## alpha-silver gallium oxide, chromium incorporated on the gallium sublattice, 14.3% Cr substitution
DSH results
calculated max. energy gap near EF: 2.611 eV
calculated highest occupied to lowest unoccupied eigenvalue gap: 2.611 eV
total magnetic moment per cell: 3 μ_B
maximum atom-resolved spin moment: 2.971 μ_B
measured: undoped AgGaO2 (α, delafossite, R-3m): band gap 2.38 eV

## stannite Cu2HgGeS4, niobium incorporated on the mercury sublattice, 1 out of 5
SOGGA results
remark: doubtful: the moment doesn't fit the electron count, so bands are partly filled on this k-mesh
total magnetic moment per cell: 0.702 μ_B
maximum atom-resolved spin moment: 0.490 μ_B

## stannite Cu2CdSiTe4 in I-42m, Ta substituting for Cd, 20% Ta
WC results
remark: doubtful: the moment doesn't fit the electron count, so bands are partly filled on this k-mesh
total magnetic moment per cell: 0.500 μ_B
maximum atom-resolved spin moment: 0.239 μ_B

## Cu8In6Sn6Bi3Sb in Pm, No. 6
DFT (PBEsol) results
formation energy from the elements: 0.02 eV/atom

## Sc6Al2O in Fm-3m, No. 225, selenium incorporated on the oxygen sublattice, 1 out of 4
DFT-LDA results
mean density of states in a window of roughly ±0.4 eV centred on EF: 1.002 states/eV per atom

## Nb8Ni3Pt in C2/m, No. 12
MACE-MPA-0 (machine-learned potential) results
arithmetic mean of the Voigt and Reuss shear moduli: 40.15 GPa
E_VRH: 112.6 GPa
maximum zone-centre phonon frequency ω_max of the modelled cell: 217.4 cm^-1
alloy formation enthalpy from the Fmmm parent compounds Nb2Pt and Nb2Ni: -0.404 meV atom⁻¹
Poisson's ratio (Hill): 0.402
vL (polycrystal): 5.058 km s⁻¹

## Ti2In2N in R-3m, No. 166
DFT (PBEsol) results
incompressibility: 113 GPa

## Zr2N2S in P-3m1, (11-20) surface, 3.6 Å film
TPSS results
calculated smallest direct gap: 1.100 eV

## hexagonal GdPdAl, (10-10) surface plane, 18.5 Å thick film
HSE06 hybrid DFT results
remark: doubtful: it includes the strain energy of another functional's geometry
surface formation energy: 1.33 J/m²

## palladium phosphide sulfide in P213, No. 198, (001) surface plane, 8.7 Å thick film
DFT (PBEsol) results
average nearest-neighbor distance ⟨dNN⟩: 2.200 angstrom
slab thickness between the outermost nuclei: 7.012 angstrom
minimum nearest-neighbour distance: 2.095 angstrom

## YIrGe in Pnma, No. 62
r2SCAN+SOC results
formation energy from the elements: -1.02 eV/atom

## rocksalt indium monotelluride, hafnium incorporated on the indium sublattice, 1 out of 16
r2SCAN meta-GGA results
mean density of states in a window of roughly ±0.4 eV centred on EF: 0.423 states/eV per atom

## HfPd2Cu in I4/mmm, No. 139, (100) surface plane, 7.9 Å thick film
DFT (PBEsol) results
surface formation energy: 2.25 J/m²

## ordered Mg0.2Cd0.8S0.6Se0.4 in R3m, No. 160, (11-20) surface plane, 6.3 Å thick film
HSE06 hybrid DFT results
ionization energy: 6.35 eV

## MgAuF5 in P-1, No. 2, neutral vacancy on the fluorine sublattice (site 2 of 3), cell size N_atoms = 28
DSH results
remark: doubtful
calculated max. energy gap near EF: 6.231 eV

## Ir2CoNiRh2Al8 in Imm2, No. 44
MACE-MPA-0 (machine-learned potential) results
arithmetic mean of the Voigt and Reuss shear moduli: 83.31 GPa
E_VRH: 214.3 GPa
maximum zone-centre phonon frequency ω_max of the modelled cell: 377.0 cm^-1
alloy formation enthalpy from the Amm2 parent compounds IrCoRhAl4 and IrNiRhAl4: -0.180 meV atom⁻¹
Poisson's ratio (Hill): 0.286
vL (polycrystal): 6.070 km s⁻¹